Calculations on triclinic Hf1 Pd1 S6 Zr1 (space group P1, #1) (+1% biaxial strain parallel to (010)) with HSE06+D3 yield an a-axis length of 3.460 Å, a b-axis length of 5.938 Å, a lattice parameter c of 9.986 Å, a D_calc of 4.968 g cm⁻³, an average distance from each atom to its closest neighbor of 2.320 Å and a shortest Pd–neighbor distance in the first coordination shell of 2.324 Å.
With LDA, we obtain for rhombohedral P2 S2 Se1 (space group R-3m, #166) (remark: doubtful: the gap is so narrow that the bands may be inverted) a reciprocal of the direction-averaged inverse hole effective mass of 0.229 m₀.
Calculations on monoclinic Ca1 O6 Sc2 Si1 (space group Cc, #9) (at the lattice parameters of CaAl2SiO6) with r²SCAN yield a calculated E_gap of 4.86 eV.
Calculations on trigonal B1 Ga1 N2 (space group P3m1, #156) with PET-MAD-S 1.6 (machine-learned potential) yield a volume per atom of 8.6 Å3/atom.
With AM05, we obtain for Co6BGa2 (space group P-62m) (spins ferromagnetic) a magnetization M of 0.68 μB/atom.
With r2SCAN+D3(BJ), we obtain for monoclinic Al5 Rh2 Ti1 (space group Cm, #8) (uniaxial [001] strain of +1.6%) a N(E) within ~0.2 eV of E_F of 0.482 states/eV per atom, an energy difference ΔE with respect to the unstrained lattice of 2.007 meV per atom and a longitudinal stress in uniaxial tension (+) or compression (−) of 2.697 GPa.
With rev-vdW-DF2, we obtain for triclinic Mo4 S6 Se1 Te1 (space group P1, #1) a reciprocal of the direction-averaged inverse hole effective mass of 0.909 m₀.
Calculations on orthorhombic Cu5 Pt1 Ta1 Ti1 (space group Pmm2, #25) with PET-MAD-S 1.6 (machine-learned potential) yield a volume per atom of 13.6 Å3/atom.
Calculations on triclinic C4H6N4O3S2 (space group P-1, #2) (-1.5% biaxial strain parallel to (100)) with LDA (remark: doubtful) yield a CBM effective mass of 3.51 m₀.
Calculations on rhombohedral Pd2 S3 (space group R-3, #148) with LAK yield a N(E) within ~0.2 eV of E_F of 0.354 states/eV per atom.
With r²SCAN, we obtain for orthorhombic Hf1 N2 Ti1 Zr2 (space group Amm2, #38) a volume per atom of 15.0 Å3/atom.
Calculations on trigonal Cl4 Sb4 Se3 Te1 (space group P3m1, #156) with DD-RSH-CAM yield a calculated direct gap E_g,dir of 1.843 eV.
With r²SCAN, we obtain for tetragonal As1 O8 Sc2 V1 (space group I-4, #82) (under uniaxial strain of +2% in the [001] direction, other dimensions fixed) an energy difference ΔE with respect to the unstrained lattice of 2.523 meV per atom and a longitudinal stress in uniaxial tension (+) or compression (−) of 4.337 GPa.
Calculations on trigonal Mg2 O4 Si1 (space group P-3m1, #164) with SCAN yield a reciprocal of the direction-averaged inverse hole effective mass of 3.289 m₀.
Calculations on Sn6SSeTe4 (space group P-3m1) with HSE06 yield a calculated E_gap of 0.00 eV.
With r²SCAN, we obtain for Sn3Si2 (space group R-3m) (at 2 GPa) an a-axis length of 4.280 Å, a lattice parameter c of 52.57 Å, a D_calc of 4.926 g cm⁻³, an average distance from each atom to its closest neighbor of 2.534 Å, a shortest Si–neighbor distance in the first coordination shell of 2.330 Å and a maximum first-shell bond length around silicon of 2.606 Å.
Calculations on tetragonal Bi2 Cl1 Gd1 O4 (space group P4/mmm, #123) with HSE06 yield a magnetization M of 0.88 μB/atom.
Calculations on orthorhombic Cr1 Mn6 Ti5 (space group Immm, #71) with PBEsol yield a N(E) within ~0.4 eV of E_F of 0.935 states/eV per atom.
With LDA, we obtain for PbSb2O6 (space group P-31m) (-1.5% biaxial strain in the (0001) plane) a CBM effective mass of 0.38 m₀.
Calculations on CsScTe2 (space group Ama2) with r²SCAN (remark: doubtful) yield a reciprocal of the direction-averaged inverse hole effective mass of 1.639 m₀.
Calculations on Fe5Co4Ni (space group P4/m) (+3% shear strain between [100] and [001]) with MACE-MPA-0 (machine-learned potential) yield an energy difference ΔE with respect to the unstrained lattice of 4.611 meV per atom and a stress in shear of 4.217 GPa.
With LDA, we obtain for B2 AuY (space group Pm-3m, #221) a N(E) within ~0.2 eV of E_F of 0.623 states/eV per atom and an avg. Fermi velocity v_F of 6.048 10⁵ m/s.
With rev-vdW-DF2, we obtain for hexagonal S2 Se2 Ti1 W1 (space group P-6m2, #187) (-1.2% biaxial strain parallel to (0001)) a volume per atom of 19.3 Å3/atom.
With PBEsol, we obtain for cubic Al1 Lu1 Pt2 (space group Fm-3m, #225) (at the lattice parameters of ScPt2Al) a bulk modulus of 220 GPa.